{"formula": "low-density a-InGaZnO₄ model with ρ = 4.75 g·cm⁻³", "case": "O atom (bonded to 1 In and 2 Ga at 1.81 to 2.23 Å), quenched sample no. 1, free of defects", "xc": "LAK on r2SCAN geometries", "remark": "such values missed their lab check; a learned potential made the glass; the sign means little, as η is near 1", "¹⁷O quadrupolar coupling constant C_Q [MHz]": 3.57}